| formula | symmetry | functional | remark | result |
|---|---|---|---|---|
| SnRhTm | P-62m | r²SCAN | - | K0 122 GPa |
| Tl2FeSnF6 | Pmmn | r2SCAN+U | - | splitting between the top valence band and the next same-spin band 0.00 eV |
| Zn3MgBa2Si4 | P-4m2 | r²SCAN | - | bare intraband plasma frequency ħω_p 4.32 eV; minimum unscreened plasma energy over polarizations 1.39 eV; lowest plasmon energy ħω_pl 12.49 eV; solar absorptivity of the opaque material 48 %; daylight transmission at 10 nm thickness 24 %; width of the energy range where the principal components of Re ε differ in sign 0.33 eV |
| Na3Cr(PO4)2 | C2/m | r2SCAN+U | - | P–O nearest-neighbor distance 1.51 Å; Cr–O nearest-neighbor distance 1.97 Å; Na–O nearest-neighbor distance 2.25 Å |
| ZrHf2Si2 | P4/mbm | r²SCAN | - | volume-normalised absorption cross-section of a small spherical particle in water over 400–700 nm 14 μm²/μm³; volume-normalised absorption cross-section of a small spherical particle in water over 700–1350 nm 6.0 μm²/μm³ |
| Bi2Y2O7 | P2_1 | r2SCAN shifted to the HSE06 gap | - | n∞ 2.21; high-frequency dielectric constant 4.88; refractive index at 589 nm 2.35; Δn(λ → ∞) 0.067; Δn(589 nm) 0.135; lowest photon energy with direct absorption coefficient α_dir ≥ 1 μm⁻¹ 2.41 eV |
| C12H14O5S | P-1 | r2SCAN+rVV10 | - | electron band mass 9.50 m0 |
| LaCaSr2Se4 | P2/m | r2SCAN+rVV10 | metallic, and in good metals electrons carry most of the heat | B/G 1.62; vl 4.54 km s⁻¹; S-wave velocity VS 2.64 km s⁻¹; average elastic wave velocity vm 2.93 km s⁻¹; Debye temperature θD 286 K; minimum phonon thermal conductivity 0.59 W/(m·K) |
| ZnRh9Mn2 | P4/mmm | r²SCAN | - | volume per atom 14 Å³/atom |
| Ba2Yb(BO3)2Cl | P21/m | r²SCAN | - | electron band mass 13.00 m0 |
| Sr6YRhB6O18 | R-3 | r²SCAN | - | number of 2p electrons per oxygen atom in filled states 5.0; centre of gravity of the occupied O 2p states with respect to the top of the valence band -3.34 eV |
| α-W2La2O9 | - | r²SCAN | - | K0 103 GPa |
| NiHfY | P4/nmm | r²SCAN | - | plasma frequency ωp 3.23 eV; root-mean-square Fermi velocity 2.94 ×10⁵ m/s; λ × ρ0 14.5 ×10⁻¹⁶ Ω m²; minimum plasma energy ħω_p 3.02 eV; max. plasma freq. 3.33 eV; ρ × λ (best axis) 13.9 ×10⁻¹⁶ Ω m² |
| Al5Pt3Er | Pnma | r²SCAN | metallic, and in good metals electrons carry most of the heat | B/G 3.09; vl 4.62 km s⁻¹; S-wave velocity VS 2.19 km s⁻¹; average elastic wave velocity vm 2.47 km s⁻¹; Debye temperature θD 287 K; minimum phonon thermal conductivity 0.76 W/(m·K) |
| Ce3NbO4S3 | Pbam | r2SCAN shifted to the HSE06 gap | - | refractive index na at 589 nm 2.32; refractive index along the b axis at 589 nm 2.33; real part of the refractive index for E ∥ c at 589 nm 2.42 |
| Cu3SiSe2S2 | C2 | r²SCAN | - | elastic tensor component C46 0.2 GPa |